Simulation summary

formula & space group & system & method & remark & result \\
\hline
TiS2 & P-3m1 & +2.4% biaxial strain in the (0001) plane, other dimensions held & PBE+D3(BJ) & doubtful & N(E) within ~0.2 eV of E$_{F}$ 0.143 states/eV per atom \\
TaSiC$_{2}$ & P3m1 & -1.2% uniaxial strain along [0001] & DFT (PBE) & - & N(E) within ~0.2 eV of E$_{F}$ 0.254 states/eV per atom \\
WTa$_{2}$CN$_{2}$ & Amm2 & - & rev-vdW-DF2 & - & N(E) within ~0.2 eV of E$_{F}$ 0.134 states/eV per atom \\
V$_{2}$TiN$_{3}$ & I4/mmm & on the lattice of TiNb2N3 & WC & - & N(E) within ~0.2 eV of E$_{F}$ 0.828 states/eV per atom \\
W$_{3}$CrC$_{2}$N$_{2}$ & Fmm2 & +2.4% biaxial strain in the (001) plane, other dimensions held & WC & - & N(E) within ~0.2 eV of E$_{F}$ 0.412 states/eV per atom \\
Zr4CBi4 & I4/mmm & - & DFT-LDA & - & N(E) within ~0.2 eV of E$_{F}$ 0.924 states/eV per atom \\
AlNaSi & P4/nmm & +1% biaxial strain in the (110) plane & DFT-LDA & - & N(E) within ~0.2 eV of E$_{F}$ 0.144 states/eV per atom; ΔE vs. the undeformed cell 0.879 meV per atom; ⟨σ$_{∥}$⟩ (tension positive) 0.700 GPa \\
MoGe & P6/mmm & on the lattice of FeGe & DFT (PBE) & - & N(E) within ~0.2 eV of E$_{F}$ 0.425 states/eV per atom \\